First-principles data

Compound  Symmetry  Case  Method  Remark  Result
CoMnVSi  F4̄3m  (110) surface, film thickness 5.9 Å  optPBE-vdW  doubtful: it includes the strain energy of another functional's geometry  surface energy 2.31 J/m²
ordered HfS₁.₆Se₀.₄  -  neutral antisite Se on the S sublattice (site 2 of 4) in a sheet, 30-atom cell, chemical potentials of the pure elements  HSE  doubtful: it includes the strain energy of another functional's geometry  energy of formation 0.31 eV
Ru₂YBP  Cmcm  -  GGA-PBEsol  -  K0 200 GPa
RuSr₂LiO₆  I4/m  (100) surface, film thickness 5.4 Å  r²SCAN  -  ionization energy 5.70 eV
CsRb2BiF6  R3  neutral H interstitial, 40-atom cell, from the pure elements  MS0  doubtful: it includes the strain energy of another functional's geometry  energy of formation 2.32 eV
ScPdP  P31m  Ag substituting for Pd, 1 in 9  r²SCAN  -  unit-cell parameter a 6.605 Å; cell parameter along the c axis 3.801 Å; mean dopant–neighbour distance over the 12 closest atoms 2.856 Å; change in cell volume per atom 0.679 %
Ag3In  I4/mmm  (100) surface, 8.3 Å film  r²SCAN  -  vacuum work function 4.26 eV
Au₁₄MnGe  Amm2  neutral vacant Au site (site 4 of 7), 32-site supercell  HISS  -  average DOS within approximately ±0.4 eV of the Fermi level 0.276 states/eV per atom; spin polarization ratio near the Fermi energy -4.50 %; max. atomic spin moment ms 4.593 Bohr magnetons